DFT results

r2SCAN+rVV10 predicts that the reaction Si-H + H2 → Si-H + H2 of one molecule with one Si-H bond in hydrogenated amorphous Si network (H₁₂Si₁₀₈) in which 10% of the atoms are H (at one 1.5 Å bond picked as typical, with the attacked Si bonded to H at 1.50, Si at 2.33, Si at 2.35 and Si at 2.48 Å, and the leaving H to 1 Si, with the molecule beside it, before it reacts) (remark: a learned potential made the glass) has a Bader charge of the attacked Si of 0.61 e, a Bader charge of the leaving H of -0.62 e, a Bader charge of the molecule's attacking H of -0.03 e and a Bader charge of the transferred H of 0.00 e.
r2SCAN + T-matrix and Boltzmann transport predicts that Er incorporated on the Ga sublattice (Er_Ga) in beta-gallia [C2/m] (oct. Ga site, uncharged, defect conc. 1E20/cm³, direction-averaged) (remark: this method missed its lab check; probably a little high, from the phonon mesh) has a reduction of the lattice thermal conductivity at 300 K of 25 % and an added thermal resistivity at 300 K of 18 m K/kW.